{"formula": "LiSrBO₃", "sg": "P2₁/c", "xc": "r2SCAN meta-GGA", "vibrational free energy at 50 K [meV per atom]": 88, "vibrational free energy at 100 K [meV per atom]": 86, "vibrational free energy at 200 K [meV per atom]": 78, "vibrational free energy at 298 K [meV per atom]": 64, "vibrational free energy at 600 K [meV per atom]": -14, "vibrational free energy at 1000 K [meV per atom]": -168}
{"formula": "hexagonal Pd2Ge", "sg": "P-62m", "xc": "r2SCAN meta-GGA", "phonon energy at which the cumulative resistivity at 77 K reaches 50% of its total [meV]": 7.9}
{"formula": "BaCoOsO₆", "sg": "P312", "xc": "r2SCAN+U", "vibrational free energy at 50 K [meV per atom]": 70, "vibrational free energy at 100 K [meV per atom]": 68, "vibrational free energy at 200 K [meV per atom]": 57, "vibrational free energy at 298 K [meV per atom]": 40, "vibrational free energy at 600 K [meV per atom]": -48, "vibrational free energy at 1000 K [meV per atom]": -219}
{"formula": "CaLaNiFeO₆", "sg": "Pc", "case": "at 300 K", "xc": "r2SCAN+U", "κL,a [W m⁻¹ K⁻¹]": 3.7, "lattice thermal conductivity along the b axis [W m⁻¹ K⁻¹]": 3.2, "κL,c [W m⁻¹ K⁻¹]": 3.5}
{"formula": "Sc3C4", "sg": "P4/mnc", "case": "at 300 K", "xc": "r2SCAN meta-GGA", "cubic force at classical thermal amplitudes (% of harmonic)": 15, "percentage share of four-phonon interactions in the scattering of heat-conducting phonons": 5, "wave-like tunneling share of κL in percent": 8}
{"formula": "InSnMoO₆", "sg": "P4₂nm", "xc": "r2SCAN+U", "E_f [eV per atom]": -2.0}
{"formula": "CsC4O3SF9", "sg": "P21", "xc": "r2SCAN+rVV10", "specific heat capacity at constant volume cV (T = 298 K) [J g⁻¹ K⁻¹]": 0.647}
{"formula": "FePdOTe", "sg": "P4/nmm", "case": "at 300 K", "xc": "r2SCAN meta-GGA", "median MFP of heat-carrying phonons [nm]": 5.9, "median group speed of heat-conducting phonon modes [km s⁻¹]": 2.5, "κ-weighted median phonon relaxation time [ps]": 2.3}